Computed values

We ran WC on SiC (P-6m2) (remark: doubtful: it includes the strain energy of another functional's geometry) and found that its relative energy vs. the P3m1 polymorph is 1265 meV atom⁻¹.

We ran LDA on Zn2SSe (R3m) (remark: doubtful: it includes the strain energy of another functional's geometry) and found that its relative energy vs. the P3m1 polymorph is -1.24 meV atom⁻¹.

When zinc-blende SiGe (F-43m) is calculated with r²SCAN (remark: doubtful: it includes the strain energy of another functional's geometry), the relative energy vs. the P3m1 polymorph is -1.08 meV atom⁻¹.